{"compound": "double perovskite Ba2LuNbO6", "method": "HISS+SOC", "theoretical smallest direct gap [eV]": 5.364}
{"compound": "BiTlSe3", "space_group": "R3m, no. 160", "method": "r²SCAN+D3(BJ)", "formation energy [eV/atom]": -0.31}
{"compound": "RbCdInBr6", "space_group": "P312", "method": "GGA-PBEsol", "volume [Å³/atom]": 36.1}
{"compound": "Zr3Ti3Ge2As", "space_group": "P-62m", "method": "r²SCAN", "remark": "without LO-TO splitting", "highest zone-center phonon [cm-1]": 315}
{"compound": "Al5C3N", "space_group": "P63mc, no. 186", "system": "+1% uniaxial strain along [11-20], other dimensions held", "method": "HSE", "theoretical smallest direct gap [eV]": 2.544}
{"compound": "Sn3PtS6Se2", "space_group": "P3m1", "method": "r²SCAN+D3(BJ)", "lowest optical phonon at the zone centre (negative if imaginary) [cm⁻¹]": 16.42}
{"compound": "SrLaAg2Sn2", "space_group": "P-3m1, no. 164", "method": "GGA-PBEsol", "resistivity times mean free path, ρλ (in the basal plane) [10⁻¹⁶ Ω m²]": 24.84, "resistivity times mean free path, ρλ (along c) [10⁻¹⁶ Ω m²]": 25.12, "Poisson's ratio (Hill average)": 0.252, "longitudinal speed of sound in a polycrystal [km/s]": 3.578, "transverse speed of sound in a polycrystal [km/s]": 2.060, "elastic Debye temperature [K]": 228.5}
{"compound": "2H-AlN", "system": "-1% uniaxial strain along [0001]", "method": "HSE", "theoretical band gap [eV]": 5.62, "experimental value": "unstrained AlN (P63mc): band gap = 6.1 eV"}
{"compound": "Mo3Bi", "space_group": "Pm-3n, no. 223", "method": "GGA-PBEsol", "remark": "doubtful", "density of states within about 0.2 eV of the Fermi level [states/eV per atom]": 0.801}
{"compound": "MoNi6Al", "space_group": "P4/mmm", "method": "PET-OMat-S (machine-learned potential)", "formation energy [eV/atom]": -0.26}
{"compound": "TeCl3", "space_group": "Cm, no. 8", "system": "at 4 GPa", "method": "rVV10", "remark": "without LO-TO splitting", "highest zone-center phonon [cm-1]": 306}
{"compound": "1T-PtS2", "space_group": "P-3m1, no. 164", "system": "+2.25% shear strain between [1-100] and [0001]", "method": "SevenNet-l3i5+D3(BJ) (machine-learned potential)", "energy relative to the unstrained cell [meV/atom]": 0.798, "shear stress [GPa]": 0.628}
{"compound": "HfTaNb", "space_group": "Imma, no. 74", "method": "r²SCAN", "density of states within about 0.2 eV of the Fermi level [states/eV per atom]": 1.779, "Drude plasma energy (mean over directions) [eV]": 4.114, "resistivity times mean free path, ρλ (mean over directions) [10⁻¹⁶ Ω m²]": 8.349}
{"compound": "ZnTlAs3O6", "space_group": "R3, no. 146", "method": "r²SCAN", "electron effective mass [m_e]": 0.74}
{"compound": "In3GaAs4", "space_group": "P-4m2, no. 115", "method": "DFT-LDA", "volume [Å³/atom]": 26.3}
{"compound": "K2PbSe2O8", "space_group": "R-3m, no. 166", "method": "MACE-MPA-0 (machine-learned potential)", "volume [Å³/atom]": 16.4}
{"compound": "BaCaN4", "space_group": "C2, no. 5", "method": "PET-OMat-S (machine-learned potential)", "volume [Å³/atom]": 16.1}
{"compound": "L12 Pt3Ni", "space_group": "Pm-3m, no. 221", "method": "GGA-PBEsol", "remark": "without LO-TO splitting", "highest zone-center phonon [cm-1]": 214}
{"compound": "GeSiC2", "space_group": "P-6m2, no. 187", "system": "+1.5% uniaxial strain along [1-100]", "method": "PET-OMAD-S+D3(BJ) (machine-learned potential)", "energy relative to the unstrained cell [meV/atom]": 3.846, "uniaxial stress, positive in tension [GPa]": 6.065}
{"compound": "CuGaCl4", "space_group": "I-4, no. 82", "system": "-2% biaxial strain in the (001) plane", "method": "DFT-LDA", "theoretical band gap [eV]": 1.96}
{"compound": "KNaTeBr4Cl2", "space_group": "C2, no. 5", "method": "r²SCAN", "formation energy [eV/atom]": -1.26}
{"compound": "InN", "space_group": "F-43m, no. 216", "system": "+1% uniaxial strain along [110]", "method": "r²SCAN", "energy relative to the unstrained cell [meV/atom]": 0.665, "uniaxial stress, positive in tension [GPa]": 1.460}
{"compound": "RbPtO6Cl", "space_group": "P312, no. 149", "system": "+0.5% uniaxial strain along [0001]", "method": "r²SCAN0+SOC", "theoretical band gap [eV]": 4.38}
{"compound": "ScNbO4", "space_group": "C2/c, no. 15", "method": "GGA-PBEsol", "mean electronic relative permittivity": 5.691, "long-wavelength refractive index (mean over directions)": 2.386}